monoclinic TlIn3I4 in Pm by r2SCAN+rVV10 → average electron effective mass 0.26 m0
rhombohedral InZrS2 in R-3m by DFT (PBE) → ΔE_f -1.14 eV/atom
monoclinic SrZn(SCN)4 in C2 by r2SCAN meta-GGA → calculated energy band gap 3.81 eV
hexagonal ScAl3O3N2 in P63/mmc by r2SCAN meta-GGA → magnetization M 0.00 μB per atom
monoclinic GaSbCl6 in P21/c, window: 120 400 by r2SCAN+rVV10 → phonon frequency ω of the strongest Raman-active mode with 120 < ω < 400 cm⁻¹ 355 cm-1, absolute Raman efficiency of the dominant line in the 120–400 cm⁻¹ window 255.5 10⁻⁹ per cm and steradian, combined scattering efficiency of all Raman peaks from 120 to 400 cm⁻¹ (longitudinal optical phonons omitted) 995.2 10⁻⁹ per cm and steradian, integrated intensity of the strongest Raman peak between 120 and 400 cm⁻¹ relative to the whole spectrum 18 %, highest Γ-point phonon frequency without LO–TO splitting 405 cm-1
trigonal La3P2I in P-3m1 by r2SCAN+rVV10 → ω_p,min over all directions 1.50 eV, largest principal plasma frequency 3.31 eV, v_F (rms) 4.39 10⁵ m/s, ρ × λ 28.6 10⁻¹⁶ Ω m², ρ_0λ along the optimal transport axis 21.6 10⁻¹⁶ Ω m², ρλ along the worst axis 79.4 10⁻¹⁶ Ω m²
BiSBr in Pnma, gap: own, wavelength: 589, thickness: 500 by PBE+D3 with independent particles and PBE+D3's gap, at long wavelengths → independent-particle refractive index in the long-wavelength limit 2.97, long-wavelength birefringence in the independent-particle approximation 0.274
NaCl-type yttrium monoselenide by r2SCAN meta-GGA → crystal density 5.84 g/cc, energy relative to the most stable decomposition products -27 meV atom⁻¹, cohesive energy 5.33 eV/atom, DOS(E_F) 0.50 per eV per atom
trigonal Cs2SrMgBr6 in P-3m1 by r2SCAN+rVV10 → ΔE_f -2.06 eV/atom
trigonal YZn4Al4P8 in P-3m1 by r2SCAN meta-GGA → atomic volume 19.9 Å³ per atom
tetragonal NaLi2PdAg2 in P4/mmm by DFT (PBEsol) → magnetization M 0.00 μB per atom
rhombohedral Bi2CdTe4 in R-3m by r2SCAN, of the electrons alone, at long wavelengths → linear birefringence 0.532, RI 4.489
tetragonal Li5AgAs2 in P-4m2 by DD-r2SCANH with spin-orbit coupling → DD-r2SCANH minimum direct gap minus fundamental gap 0.00 eV
hexagonal HgIn2TaSe2 in P-6m2 by r2SCAN+rVV10 → fraction of incident solar radiation absorbed by a flat surface 38 %, −ε_1/ε_2 at 633 nm 0.54, reflectivity R(λ = 633 nm) 62 %, light transmittance τ_v of a layer of thickness 10 nm under daylight illumination 36 %, absolute reflectance anisotropy between polarizations at 633 nm 39 points
o-phosphorus pentoxide by r2SCAN meta-GGA → crystal density 2.66 g/cc, energy relative to the most stable decomposition products 7 meV atom⁻¹, cohesive energy 5.11 eV/atom; vs experimental value: density 2.72 g/cm³ (O-form, orthorhombic); P4O10 (phase not stated): cohesive energy 6734.3 kJ/mol (enthalpy of atomisation at 298.15 K)
triclinic ordered In0.5Ga0.5S in P-1 by r2SCAN+rVV10 → crystal density 4.56 g/cc, energy relative to the most stable decomposition products 82 meV atom⁻¹, cohesive energy 3.62 eV/atom